With hybrid DFT (HSE06), we obtain for a nanosheet of CSSiSn (remark: doubtful) an ionization energy of 4.43 eV.

Calculations on a nanosheet of Cu$_{2}$S$_{4}$W (ΔL/L$_{0}$ = +4% along the in-plane direction orthogonal to a shortest lattice vector, other dimensions clamped) with PW91+U yield an ionization energy of 5.99 eV.

Calculations on a sheet of GaNbS2Se2 with PBEsol+SOC (remark: doubtful) yield an ionization energy of 5.46 eV.

With PBE0@PBE, we obtain for a nanosheet of ordered Sn$_{0.5}$Ge$_{0.5}$O an ionization energy of 6.58 eV.